Computed values

According to DFT (PBEsol), TiPdGe (P6̄2m, hexagonal) (-3% strain along the [112̄0] axis, no transverse cell relaxation) has a density of states within about 0.2 eV of the Fermi level of 0.491 states/eV per atom, an energy relative to the unstrained cell of 12.37 meV/atom and a uniaxial stress, positive in tension of -8.676 GPa. At the DFT (PBEsol) level, AgInTe₂ (R3̄m, rhombohedral) shows a density of 7.616 g/cm³, a mean distance to the nearest neighbour of 2.939 Å, a lattice constant a of 4.205 Å, a lattice constant c of 20.41 Å and a mean distance from the In site to its 6 nearest neighbours of 3.017 Å. In the lab, AgInTe2 (chalcopyrite, I-42d) shows a density of 6.08 g/cm³. According to r2SCAN+D3(BJ), In₈TeSSe₆ (R3m, rhombohedral) (remark: doubtful: it includes the strain energy of another functional's geometry) has an energy of formation of -0.64 eV per atom. At the SCAN level, Fe₂Co₃Pt (Cmmm, orthorhombic) shows a density of states within about 0.2 eV of the Fermi level of 0.641 states/eV per atom, a spin polarisation near the Fermi level of -63.79 % and a largest spin moment on one atom of 2.945 μB.